| formula | symmetry | theory | result |
|---|---|---|---|
| Bi2RuO6 | P42/mnm, #136 | r2SCAN | sizes of spin moments (with spin-orbit coupling, Ru) 1.15 μB |
| KNaPuF6 | P-31c, #163 | r2SCAN | sizes of spin moments (with spin-orbit coupling, Pu) 3.36 μB; net spin moment (with spin-orbit coupling) 3.86 μB per formula unit |
| YbZnF4 | P21/c, #14 | r2SCAN | sizes of spin moments (with spin-orbit coupling, Yb) 0.38 μB |
| Hf3Zr3FeGa2 | P-62m, #189 | r2SCAN | sizes of spin moments (with spin-orbit coupling, Fe) 1.34 μB |
| EuOI | P4/nmm | r²SCAN+rVV10 | sizes of spin moments (with spin-orbit coupling, Eu) 6.02 μB; net spin moment (with spin-orbit coupling) 6.02 μB per formula unit |
| Ag2Cr2SbS6 | C2/m, #12 | r2SCAN | sizes of spin moments (with spin-orbit coupling, Cr) 2.63 μB |
| Ba2La2CoW2O12 | R-3m, #166 | r²SCAN+U | sizes of spin moments (with spin-orbit coupling, Co) 2.60 μB; net spin moment (with spin-orbit coupling) 3.00 μB per formula unit |
| TiTa2Rh3 | Cmmm, #65 | r2SCAN | sizes of spin moments (with spin-orbit coupling, Ti) 0.15 μB; net spin moment (with spin-orbit coupling) 0.29 μB per formula unit |
| Y4CoSb | P21/m, #11 | r2SCAN | sizes of spin moments (with spin-orbit coupling, Co) 1.14 μB |
| LiGdTe2 | R-3m, #166 | r²SCAN+rVV10 | sizes of spin moments (with spin-orbit coupling, Gd) 7.00 μB |
| Sr2MnIr3Ge4 | P-4m2 | r2SCAN | sizes of spin moments (with spin-orbit coupling, Mn) 3.62 μB |
| Rb3Ca2PuO6 | C2/m, #12 | r2SCAN | sizes of spin moments (with spin-orbit coupling, Pu) 2.59 μB |
| URhGeO | P4/nmm, #129 | r2SCAN | sizes of spin moments (with spin-orbit coupling, U) 1.88 μB; net spin moment (with spin-orbit coupling) 2.40 μB per formula unit |
| SrGdCuTeS2 | Cmcm | r²SCAN+rVV10 | sizes of spin moments (with spin-orbit coupling, Gd) 6.94 μB |
| Pd6Pt2Au3 | P-1, #2 | r2SCAN | sizes of spin moments (with spin-orbit coupling, Pd) 0.09 μB; sizes of spin moments (with spin-orbit coupling, Pt) 0.13 μB; net spin moment (with spin-orbit coupling) 0.81 μB per formula unit |
| Ba3Fe2WO9 | P63mc, #186 | r²SCAN+U | sizes of spin moments (with spin-orbit coupling, Fe) 3.83 μB |